r²SCAN gives Na5CoH8 (Cmmm) a distance between the nearest cobalt and hydrogen atoms of 1.55 Å and a distance between the nearest sodium and hydrogen atoms of 2.25 Å.